{"compound": "C22H18Cl2N2Pd", "space_group": "P-1", "method": "MN15", "theoretical VBM–CBM gap [eV]": 5.7}
{"compound": "PtCu3Al6", "space_group": "P3m1", "method": "PET-OMat-S (machine-learned potential)", "remark": "without LO-TO splitting", "maximum zone-center phonon frequency (no LO-TO splitting) [cm^-1]": 353}
{"compound": "BaZnIn", "space_group": "C2/m", "method": "PET-OMAD-S (machine-learned potential)", "frequency of the lowest Γ-point optical mode (negative values denote imaginary frequencies) [cm^-1]": 57.35}
{"compound": "FeCo₂Al₃", "space_group": "P4/mmm", "method": "MACE-MPA-0 (machine-learned potential)", "atomic volume [Å³ per atom]": 12}
{"compound": "Pd₅PbAs", "space_group": "P4/mmm", "system": "-2.4% biaxial strain in the (001) plane, other dimensions held", "method": "DFT (LDA)", "remark": "doubtful", "N(E) within ~0.2 eV of E_F [states/eV per atom]": 0.366, "strain energy E_s [meV/atom]": 24.31}
{"compound": "Cd₂Zn₂Se₃Te", "space_group": "C2", "system": "-0.5% biaxial strain in the (001) plane", "method": "DFT-PBEsol", "electron band mass [mₑ]": 0.07}
{"compound": "Cu₂In₃Sn", "space_group": "Cmmm", "method": "DFT-r2SCAN", "theoretical VBM–CBM gap [eV]": 0.0}
{"compound": "Cu₂TiSe₂Te", "space_group": "Imm2", "method": "DFT-HSE06", "remark": "doubtful: it includes the strain energy of another functional's geometry", "ΔE_f [eV atom⁻¹]": -0.6}
{"compound": "La₅ZnPb₃", "space_group": "P6₃/mcm", "system": "-1.6% biaxial strain in the (0001) plane", "method": "PET-OMAD-S (machine-learned potential)", "strain energy E_s [meV/atom]": 4.740, "mean in-plane normal stress in the tension-positive convention [GPa]": -1.579}
{"compound": "C10H10Br2N2", "space_group": "P-1", "system": "at 2 GPa", "method": "rVV10", "m_h* (harmonic average over directions) [mₑ]": 2.450}
{"compound": "ScNiZnAl", "space_group": "F-43m", "method": "r2SCAN+rVV10", "ΔE_f [eV atom⁻¹]": -0.5}
{"compound": "Zn₆STeSe₄", "space_group": "C2/m", "method": "optPBE-vdW", "N(E) within ~0.4 eV of E_F [states/eV per atom]": 0.339}
{"compound": "Zr₄Pt₄SnGeSi₂", "space_group": "Pm", "system": "-1.2% uniaxial strain along [001]", "method": "DFT-r2SCAN", "remark": "doubtful", "electron band mass [mₑ]": 1.09}
{"compound": "Zn₅Hg₂Se₇", "space_group": "R3m", "method": "Stillinger-Weber (force field)", "compression modulus [GPa]": 61}
{"compound": "Nb₅Mn₄Rh", "space_group": "P4/mmm", "method": "DFT (LDA)", "theoretical VBM–CBM gap [eV]": 0.0}
{"compound": "MnFeCo₃Ni₂Pd", "space_group": "C2/m", "method": "PET-OMat-S (machine-learned potential)", "atomic volume [Å³ per atom]": 12}
{"compound": "OsAsSe", "space_group": "P2₁/c", "experimental value": "density = 10.77 g/cm³ (arsenopyrite type, 298 K, X-ray density)", "method": "DFT-HSE06", "calculated density [g/cm3]": 10.88, "average nearest-neighbor distance ⟨d_NN⟩ [Å]": 2.444, "a-axis lattice constant [Å]": 6.078, "lattice constant b [Å]": 6.067, "c [Å]": 6.156, "conventional unit cell angle β [°]": 112.3}
{"compound": "Ca₂ZrO₂Se₂", "space_group": "I4/mmm", "method": "DFT-r2SCAN", "elastic Debye temperature θ_D [K]": 435.6}
{"compound": "CaLi4Sb2", "space_group": "R-3m", "method": "DFT-PBEsol", "electron band mass [mₑ]": 0.35}
{"compound": "ZrNAt", "space_group": "Pmmn", "method": "HSE06+D3(BJ)", "atomic volume [Å³ per atom]": 24}
{"compound": "WTeO₆", "space_group": "Cmmm", "method": "WC", "theoretical E_g^dir [eV]": 1.205}
{"compound": "SnGeS3", "system": "sheet", "method": "SCAN", "electron affinity χ [eV]": 3.6}
{"compound": "V₇AlN₂", "space_group": "Fm3̄m", "method": "DFT-r2SCAN", "atomic volume [Å³ per atom]": 12}
{"compound": "KLiSe", "space_group": "P4/nmm", "method": "DFT-HSE06", "theoretical E_g^dir [eV]": 3.592}